According to HSE06 on r2SCAN+rVV10 geometries, Ce-doped polar orthorhombic Hf₀.₅Zr₀.₅O₂ (Pca2₁) with Ce on 12.5% of cation sites ((001) film, 0% biaxial strain, Hf₁₄Zr₁₄Ce₄O₆₄ SQS cell, homogeneous polarization switching via Pbcm with O crossing the cation planes) (remark: not checked against measurements) has a ferroelectric switching barrier of 179.3 meV per formula unit.
According to r2SCAN with half a core hole, an O atom (neighbours Zn at 1.87 Å (which has 4 O), Ga at 1.90 Å (3 O), In at 2.04 Å (5 O); 3.27 Å from the defect) at an O vacancy (charge 0; the missing O was bonded to 2 Ga and 1 Zn; nearest metals Zn at 1.6 Å, Ga at 1.7 Å, Ga at 2.3 Å, Ga at 2.8 Å and Zn at 3.7 Å) in amorphous In-Ga-Zn oxide (In:Ga:Zn = 1:2:1) (remark: such values missed their lab check; a learned potential made the glass) has an O K-edge onset energy relative to that of the same atom in the defect-free cell of -0.40 eV and a ΔE_centroid (O K-edge XAS, relative to the same atom without the defect) of 0.07 eV.
At the r2SCAN level, K_Co in CoSi₂ in #225 (chemical potentials bounded by the elemental phases or spontaneous vacancy formation, competing compounds not considered) (remark: not checked against measurements) shows a K impurity formation energy in the Co-rich limit, referenced to bulk K of 6.51 eV and a K impurity formation energy in the Si-rich limit, referenced to bulk K of 5.28 eV.
According to HSE06 on r2SCAN geometries, an In atom (bonded to 4 O and 1 H; to 4 O without the defect; 1.86 Å from the defect) at an O vacancy holding two H (charge +2; as one H on metal and a hydroxyl; the missing O was bonded to 1 In and 3 Zn; nearest metals Zn at 1.7 Å, In at 1.9 Å, Zn at 2.2 Å, Zn at 2.7 Å and In at 3.3 Å) in amorphous In-Zn-O with In:Zn = 1:2 (remark: such values missed their lab check, which had only other elements; a learned potential made the glass) has a ¹¹⁵In NMR quadrupolar coupling parameter C_Q of -181 MHz.